GeSiN2O (space group P2_1), (001) in-plane biaxial strain of +2.4% by DFT-PBEsol -> longest Ge–neighbour distance in the first coordination sphere 1.853 Å, strain component in the direction normal to (001) -1.273 %
GeSi5 (space group Pmma), pressure: 3 GPa by DFT-PBE -> longest Ge–neighbour distance in the first coordination sphere 2.397 Å, volumetric change -3.257 %
Si4C3Ge (space group Amm2), +0.8% uniaxial deformation along [010] by DFT (r2SCAN) -> longest Ge–neighbour distance in the first coordination sphere 2.225 Å, mean lateral strain ε_lat -0.183 %
Sn2Ge2SSe3 (space group Pm), (001) in-plane biaxial strain of +1.5% by r2SCAN+rVV10 -> longest Ge–neighbour distance in the first coordination sphere 2.598 Å, strain component in the direction normal to (001) -0.892 %
Ge8Si7C (space group Cm), -1.6% uniaxial deformation along [001] by DFT (LDA) -> longest Ge–neighbour distance in the first coordination sphere 2.439 Å, mean lateral strain ε_lat 0.413 %
PdPt3SiGe3 (space group Pm), (001) in-plane biaxial strain of -1.5% by DFT (r2SCAN) -> longest Ge–neighbour distance in the first coordination sphere 2.959 Å, strain component in the direction normal to (001) 1.713 %
GeSi3O8 (space group Cmmm), -0.5% biaxial strain in the (001) plane by DFT-PBEsol -> longest Ge–neighbour distance in the first coordination sphere 1.884 Å, strain component in the direction normal to (001) 0.272 %
TiTaGe2 (space group Pmm2), (100) in-plane biaxial strain of +2% by DFT-PBEsol -> longest Ge–neighbour distance in the first coordination sphere 3.050 Å, strain component in the direction normal to (100) -1.780 %
ordered Co2Si0.75Ge0.25 (space group Pm), (001) in-plane biaxial strain of +0.5% by DFT-PBE -> longest Ge–neighbour distance in the first coordination sphere 2.622 Å, strain component in the direction normal to (001) -0.420 %
SnGeSi4 (space group Imm2) by DFT-PBEsol -> longest Ge–neighbour distance in the first coordination sphere 2.421 Å
ordered NiGe0.5Si0.5 (space group Pmc2_1), (010) in-plane biaxial strain of +2% by DFT-PBEsol -> longest Ge–neighbour distance in the first coordination sphere 2.447 Å, strain component in the direction normal to (010) -2.251 %
Ni8GeSi7 (space group Cm), -0.8% biaxial strain in the (001) plane by DFT (r2SCAN) -> longest Ge–neighbour distance in the first coordination sphere 2.693 Å, strain component in the direction normal to (001) 0.696 %
ordered Sn0.125Ge0.125Si0.75 (space group Cm), (010) in-plane biaxial strain of +1.6% by DFT-PBE -> longest Ge–neighbour distance in the first coordination sphere 2.485 Å, strain component in the direction normal to (010) -0.701 %
Pb7GeO8 (space group Cm), -1% biaxial strain in the (001) plane by rev-vdW-DF2 -> longest Ge–neighbour distance in the first coordination sphere 1.956 Å, strain component in the direction normal to (001) 0.938 %
ordered PtGe0.5Si0.5 (space group Pmn2_1), +1.5% uniaxial deformation along [010] by DFT-PBEsol -> longest Ge–neighbour distance in the first coordination sphere 2.964 Å, mean lateral strain ε_lat -0.564 %
ordered Sn0.5Ge0.25Si0.25 (space group Pmm2), -0.5% uniaxial deformation along [001] by DFT-PBE -> longest Ge–neighbour distance in the first coordination sphere 2.675 Å, mean lateral strain ε_lat 0.149 %
SnSiGeO6 (space group P1) by DFT (r2SCAN) -> longest Ge–neighbour distance in the first coordination sphere 1.752 Å
Zn2SiGeP4 (space group Pc), (010) in-plane biaxial strain of +1.2% by DFT (r2SCAN) -> longest Ge–neighbour distance in the first coordination sphere 2.365 Å, strain component in the direction normal to (010) -0.609 %
SnSi7C5Ge3 (space group Pm), (010) in-plane biaxial strain of -0.75% by DFT-PBEsol -> longest Ge–neighbour distance in the first coordination sphere 2.607 Å, strain component in the direction normal to (010) 0.411 %
Co5Ge2Si3 (space group C2/m), +0.75% biaxial strain in the (001) plane by DFT-PBEsol -> longest Ge–neighbour distance in the first coordination sphere 2.717 Å, strain component in the direction normal to (001) -0.915 %
HfZrGe2O8 (space group Pmm2), pressure: 8 GPa by PBE+D3(BJ) -> longest Ge–neighbour distance in the first coordination sphere 1.916 Å, volumetric change -4.652 %
Si2GeO6 (space group C222), (001) in-plane biaxial strain of +1% by DFT (r2SCAN) -> longest Ge–neighbour distance in the first coordination sphere 1.729 Å, strain component in the direction normal to (001) -1.245 %
Pb4C3Ge (space group Amm2), -1% uniaxial strain along [001] by DFT-PBEsol -> longest Ge–neighbour distance in the first coordination sphere 2.597 Å, mean lateral strain ε_lat 0.342 %
Sn2SiGe3 (space group Cm), +0.5% uniaxial strain along [010] by DFT (r2SCAN) -> longest Ge–neighbour distance in the first coordination sphere 2.692 Å, mean lateral strain ε_lat -0.101 %
WGeSi (space group Amm2) by DFT (r2SCAN) -> longest Ge–neighbour distance in the first coordination sphere 2.718 Å
IrCoGeSi (space group P21), -0.75% uniaxial strain along [100] by DFT-PBE -> longest Ge–neighbour distance in the first coordination sphere 3.000 Å, mean lateral strain ε_lat 0.284 %
CoNiGeSi (space group P2_1), (001) in-plane biaxial strain of +2% by DFT-PBE -> longest Ge–neighbour distance in the first coordination sphere 2.943 Å, strain component in the direction normal to (001) -1.980 %
GePb5C5Sn (space group Cm), (001) in-plane biaxial strain of +3% by DFT-PBEsol -> longest Ge–neighbour distance in the first coordination sphere 2.666 Å, strain component in the direction normal to (001) -1.388 %
SnGe2Si3N8 (space group Pm), +2% uniaxial strain along [001] by DFT-PBE -> longest Ge–neighbour distance in the first coordination sphere 1.890 Å, mean lateral strain ε_lat -0.548 %
GeSiO4 (space group Cmmm), +1.6% biaxial strain in the (001) plane by DFT-PBE -> longest Ge–neighbour distance in the first coordination sphere 1.998 Å, strain component in the direction normal to (001) -0.852 %
ordered GeS0.5Te0.5 (space group Cm), -2.4% uniaxial deformation along [100] by DFT-PBE (remark: doubtful: the result may have an error that comes from the set-up or the analysis) -> longest Ge–neighbour distance in the first coordination sphere 3.170 Å
Hf3GeO8 (space group Pmm2), pressure: 6 GPa by DFT-PBEsol -> longest Ge–neighbour distance in the first coordination sphere 1.934 Å, volumetric change -3.112 %